orthorhombic Ba2BiSnS5 [No. 36] by r2SCAN+rVV10 => nearest neighbours (Sn–S) 2.44 Å, nearest neighbours (Bi–S) 2.57 Å, nearest neighbours (Ba–S) 3.14 Å
cubic LaNi4Sn12 [No. 204] by DFT (r2SCAN) => field gradient Vzz (La) 0.00 ×10²¹ V/m², field gradient Vzz (Ni) 0.38 ×10²¹ V/m², field gradient's asymmetry (Ni) 0.00, quadrupole coupling size (Ni) 1.50 MHz, highest NQR line (Ni) 0.752 MHz, field gradient Vzz (Sn) 13.3 ×10²¹ V/m²
Sc6Mg5Bi [Cmmm] by DFT (r2SCAN) => mean Bader charge (Sc) 0.94 e, mean Bader charge (Mg) -0.67 e, mean Bader charge (Bi) -2.24 e
Cs2CrAs2 [Ibam] by r2SCAN+rVV10 => net moment 0.40 μB per atom
trigonal SrCoPuO6 [No. 163] by r2SCAN+U => magnetisation 0.093 T
monoclinic Na2TlGaBr4 [No. 10] by r2SCAN+rVV10 => distance to the next valence band 0.43 eV
trigonal EuCd(OH)2Cl2 [No. 156] by DFT (r2SCAN) => mean Bader charge (Eu) 1.65 e, mean Bader charge (Cd) 1.27 e, mean Bader charge (O) -1.28 e, mean Bader charge (H) 0.58 e, mean Bader charge (Cl) -0.76 e
Ga2CrVO6 [R3] by r2SCAN+U => Curie temperature 51 K, mean field temperature 80 K, Curie Weiss temperature 71 K, magnon bandwidth 37 meV, spin wave stiffness 27 meV Å², exchange stiffness 0.55 pJ/m
cubic Cs2CeUSe6 [No. 225] by r2SCAN+rVV10 => field gradient Vzz (Cs) 0.00 ×10²¹ V/m², field gradient Vzz (Ce) 0.00 ×10²¹ V/m², field gradient Vzz (U) 0.00 ×10²¹ V/m², field gradient Vzz (Se) -1.59 ×10²¹ V/m², field gradient's asymmetry (Se) 0.00
TiVB4 [P6/mmm] by DFT (r2SCAN) => unscreened plasma energy of free electrons 5.67 eV, least unscreened plasma energy over polarisations 5.40 eV, sunlight absorbed by an opaque piece 41 %, daylight through a 10 nm film 24 %, width of hyperbolic range 0.00 eV, mean interband ε2 from 800 to 2500 nm 30
hexagonal La3AgGa3Ge2 [No. 189] by DFT (r2SCAN) => mean Bader basin volume (La) 23.2 Å³, mean Bader basin volume (Ag) 21.9 Å³, mean Bader basin volume (Ga) 21.6 Å³, mean Bader basin volume (Ge) 26.9 Å³
cubic Na3HPo [No. 221] by hybrid DFT (HSE06) => theoretical band gap 2.73 eV
quaternary Heusler VFeCoAl [No. 216] by DFT (r2SCAN) (remark: metallic, and in good metals electrons carry most of the heat) => bulk over shear modulus 1.46, longitudinal sound speed 7.15 km/s, transverse sound speed 4.28 km/s, mean sound speed 4.74 km/s, Debye temperature 620 K, minimum lattice thermal conductivity 1.7 W/(m K)
La2NiIn [P4/mmm] by DFT (r2SCAN) => permittivity at 633 nm (ε1) -2.8, permittivity at 633 nm (ε2) 24
tetragonal MnRh2Al3 [No. 123] by DFT (r2SCAN) => site moments (Mn) 2.95 μB, site moments (Rh) -0.06 μB
tetragonal RhSnIrO6 [No. 102] by DFT (r2SCAN) => bulk over shear modulus 2.43, longitudinal sound speed 6.69 km/s, transverse sound speed 3.45 km/s, mean sound speed 3.86 km/s, Debye temperature 515 K, minimum lattice thermal conductivity 1.5 W/(m K)